DFT results

r2SCAN+D3(BJ)-ATM run on chalcopyrite CdGeAs2 (I-42d), Ca substituting for Cd, 1 in 10 finished: ΔE_sub = -1.25 eV
HSEsol+SOC run on LuO6ScY2(11-20) (P-6m2), film 5.4 angstroms in thickness finished: CBM depth below vacuum = 1.47 eV